{"formula": "freestanding Hf0.5Zr0.5O2 membrane with (011) faces and 8 cation layers, derived from the polar oIII polymorph (Pca2_1)", "case": "polar axis c, Hf and Zr in alternate planes, 1×2 cell, with 1 × (O²⁻ added on the positive face and O²⁻ taken off on the negative face) per 75 Å² cell", "xc": "r2SCAN+rVV10", "remark": "not checked against measurements", "effective coordination number in cation layer 7 (counted from the polarization's positive face)": 6.4, "effective coordination number in cation layer 8 (counted from the polarization's positive face)": 5.0}
{"formula": "free-standing (101) slab of tetragonal (P42/nmc) ZrO2 with 8 cation layers", "case": "indexed on a 3.6 × 3.6 × 5.2 Å cell, with 4 × (O replaced by 2 F) on each face per 45 Å² cell", "xc": "r2SCAN+rVV10", "remark": "not checked against measurements; it may have no barrier to the lower form; only metastable", "effective coordination number in cation layer 7 (counted from the face with the higher vacuum level)": 6.5, "effective coordination number in cation layer 8 (counted from the face with the higher vacuum level)": 6.3}